First-principles data

Crystal & Space group & System & Method & Remark & Result & measured \\
\hline
Ta$_2$NiPdAl$_2$ & C2/m & - & DFT (PBEsol) & - & cell volume per atom 14.5 Å3/atom & - \\
Be$_4$TeSe$_3$ & Amm2 & - & DFT (PBEsol) & without LO-TO splitting & highest phonon wavenumber at q = 0 (without LO–TO splitting) 568 cm^-1 & - \\
PdCu4Sb & F-43m & at 4 GPa & DFT (LDA) & - & cell volume per atom 12.9 Å3/atom & - \\
InGa$_2$SbAs$_2$ & Cm & - & DFT (r2SCAN) & - & theoretical minimum direct energy gap 0.246 eV & - \\
Lu2CrO6 & I-42m & +4.5% shear strain between [110] and [001] & hybrid DFT (HSE06) & - & theoretical minimum direct energy gap 3.830 eV & - \\
BaIrSiO$_6$ & P312 & - & HSE12s & - & net spin moment 0.33 μ_B/atom & - \\
Cu$_2$GaBS$_4$ & I$\bar{4}$ & - & PET-OMAD-S (machine-learned potential) & - & transverse acoustic velocity v$_T$ in polycrystalline form 3.230 km/s; Debye characteristic temperature from elastic data 426.9 K & - \\
RbCs$_2$TeF & P4/mmm & - & SevenNet-0 (machine-learned potential) & - & elastic tensor component C$_{44}$ 6.28 GPa; Hill-averaged Poisson ratio 0.326; polycrystalline longitudinal sound velocity 2.347 km/s; transverse acoustic velocity v$_T$ in polycrystalline form 1.194 km/s; Debye characteristic temperature from elastic data 117.2 K & - \\
Sc$_3$CoIn$_2$ & P4/mmm & - & DFT (r2SCAN) & - & E$_{form}$ -0.53 eV per atom & - \\
AgTi$_2$As$_3$ & P$\bar{4}$m2 & - & hybrid DFT (HSE06) & without LO-TO splitting & highest phonon wavenumber at q = 0 (without LO–TO splitting) 264 cm^-1 & - \\
silver aluminum selenide & P3m1 & - & PBEsol on HSE06 bands + spin-orbit coupling & - & 300 K ab-plane hole mobility μ$_h$ 19.38 cm²/Vs; μ$_h$ (∥ c, 300 K) 10.61 cm²/Vs; hole mobility at 300 K averaged over directions in the strained plane 19.38 cm²/Vs; hole mobility μ$_h$ normal to the plane of strain at 300 K 10.61 cm²/Vs & - \\
CmNi$_2$ & Fd$\bar{3}$m & - & HSEsol & - & density of states within about 0.2 eV of the Fermi energy 0.235 states/eV per atom; max. atomic spin moment m$_s$ 6.774 Bohr magnetons & - \\
Cs2Li2SeTe & P4mm & - & DFT (PBEsol) & - & cell volume per atom 30.8 Å3/atom & - \\
Si$_4$GeSn$_3$ & P2 & uniaxially strained by +2.4% along [001], zero transverse strain & hybrid DFT (HSE06) & doubtful & theoretical electronic band gap 0.22 eV & - \\
InAlN$_2$ & R3m & (10$\bar{1}$0) in-plane biaxial strain of +0.8% & WC & - & theoretical minimum direct energy gap 0.650 eV & Al0.5In0.5N (alloy, wurtzite, P63mc): optical gap = 2.56 eV (film, sputtered on sapphire, degenerate n-type 10^20-10^21 cm-3, Burstein-Moss shifted) \\
InGaTeS5 & P1 & - & DFT (r2SCAN) & - & cell volume per atom 27.9 Å3/atom & - \\